Simulation summary

PBEsol run on Zr2Ti4CrN7 (I4/mmm, #139), Mn_Ti (site 1 of 2), 25% Mn doping (remark: not the ground state) finished: density of states within about 0.4 eV of the Fermi level = 0.443 states/eV per atom, spin polarisation near the Fermi level = -3.93 %, net spin moment of the cell = 5.114 μB, largest spin moment on one atom = 2.642 μB
HSE06 run on Sr2HgAsSb (Cmc21), (110) surface, 8.8 Å film finished: theoretical smallest direct gap = 1.051 eV
r²SCAN run on (100)-oriented YRu2CP surface (Cmcm, #63), t_film = 7.5 Å finished: surface energy = 2.21 J/m2
PBEsol run on BaAuZn2Ga (I4mm, #107), neutral V_Au, periodic cell with 25 atoms finished: density of states within about 0.4 eV of the Fermi level = 0.506 states/eV per atom
PET-OMat-S (machine-learned potential) run on (11-20)-oriented InGa4Bi surface (P6/mmm, #191), t_film = 9.5 Å finished: surface energy = 0.35 J/m2
PBEsol run on V2Fe3Al (P4/mmm, #123) finished: bulk modulus = 229 GPa
r2SCAN+D3(BJ) run on LiN3 (C2/m, #12), Mg_Li, 1/12 substitution (remark: doubtful: the moment doesn't fit the electron count, so bands are partly filled on this k-mesh) finished: theoretical widest gap near the Fermi level = 3.572 eV, theoretical gap between filled and empty levels = 0.000 eV
PBEsol run on Cu2SbTe3 (Cc, #9) finished: density of states within about 0.4 eV of the Fermi level = 0.457 states/eV per atom
r²SCAN run on Pd4Ni4Pt (I4/mmm, #139) finished: magnetic moment = 0.59 μB/atom
optB88-vdW run on IrCuAl2 (Fm-3m, #225), neutral V_Al, supercell size: 32 atoms, reference: pure elements (remark: doubtful: it includes the strain energy of another functional's geometry) finished: formation energy = 1.20 eV
PET-OMat-S (machine-learned potential) run on InGa6P7 (P1), neutral In interstitial, 28-atom cell, from the pure elements finished: formation energy = 3.68 eV
PET-OMAD-S (machine-learned potential) run on Pb2GeSe4 (Ama2, #40) finished: shear modulus (Hill average) = 9.94 GPa, Young's modulus (Hill average) = 26.75 GPa, highest zone-centre vibration of the computed cell = 266.3 cm⁻¹, Poisson's ratio (Hill average) = 0.345, longitudinal speed of sound in a polycrystal = 2.449 km/s, transverse speed of sound in a polycrystal = 1.191 km/s
rev-vdW-DF2 run on (11-20)-oriented Ta3W2Mo surface (P3m1, #156), t_film = 4.6 Å finished: theoretical band gap = 0.00 eV
HSE06 run on (10-10)-oriented Sc3ZnAl3Si2 surface (P-62m, #189), t_film = 11.6 Å finished: theoretical band gap = 0.00 eV
PBEsol run on LaY5SbAs5 (P1) finished: theoretical band gap = 0.00 eV
HSE06+D3(BJ) run on Hf3Ti2S10 (C2/m, #12) finished: theoretical band gap = 1.23 eV
r²SCAN run on Y2CuO4 (Cmce) finished: density of states within about 0.4 eV of the Fermi level = 0.135 states/eV per atom
PBEsol run on HfZr4C5 (C2/m, #12), neutral O_i, supercell size: 30 atoms, reference: pure elements finished: formation energy = 0.54 eV
HSE06 run on (100)-oriented SrIn5 surface (Cmmm, #65), t_film = 9.4 Å finished: theoretical band gap = 0.00 eV
r2SCAN+D3(BJ) run on SnTeS4 (P2/m, #10), 2D form, 1-layer slab finished: cleavage energy = 0.29 J/m2
r2SCAN+rVV10 run on Ca2Ta2O7 (C2/m), V substituting for Ta, 1 in 6 finished: substitution energy = 1.56 eV
optB88-vdW run on TaPd6Te (P4/mmm), neutral C interstitial, 32-atom cell finished: density of states within about 0.4 eV of the Fermi level = 0.506 states/eV per atom
PET-MAD-S 1.6 (machine-learned potential) run on (001)-oriented Rh3In surface (Pmmn, #59), t_film = 9.5 Å finished: surface energy = 1.66 J/m2
optB86b-vdW run on TaWSe4 (Pmma) finished: theoretical band gap = 0.00 eV
HSE12 run on (100)-oriented Sr2Cu2CoO2S2 surface (I4/mmm, #139), t_film = 7.6 Å finished: magnetic moment = 0.33 μB/atom
BLYP run on Sc2InAl5N8 (Pm, #6) finished: theoretical widest gap near the Fermi level = 3.123 eV, theoretical gap between filled and empty levels = 3.123 eV
HSE06 run on In4Ga2PAs5 (P1), neutral In vacancy (site 2 of 4), 36-atom cell, from the pure elements (remark: doubtful: it includes the strain energy of another functional's geometry) finished: formation energy = 4.51 eV
HSE06 run on BaAu2GeTe4 (I222) finished: theoretical smallest direct gap = 0.588 eV
r2SCAN+rVV10+SOC run on La3Pt2AuIn3 (P-62m, #189) finished: density of states within about 0.4 eV of the Fermi level = 0.571 states/eV per atom
MS2 run on Ti2TaMoSi4 (Pmm2, #25), neutral V_Mo, periodic cell with 32 atoms finished: density of states within about 0.4 eV of the Fermi level = 0.548 states/eV per atom
HSE06 run on (11-20)-oriented ScPtNiGa surface (P-6m2, #187), t_film = 4.1 Å finished: density of states within about 0.2 eV of the Fermi level = 0.490 states/eV per atom
LDA+U run on Ba, (0001) film, about 14 Å thick finished: density of states within about 0.2 eV of the Fermi level = 1.771 states/eV per atom